First-principles data

Crystal	Symmetry	Theory	Result
Au1 Ba1 F6 Na1	C2	HSE06	formation energy -2.38 eV/atom
Au2 S1 Se3 Si1 Sr1	P1	AM05	theoretical smallest direct gap 1.345 eV
Cd3 Hg1 Se2 Te2	Cmm2	r2SCAN	electron effective mass 0.05 m_e
Bi2 Ir1 Li1 O6	R3	vdW-DF-C09	volume 12.2 Å³/atom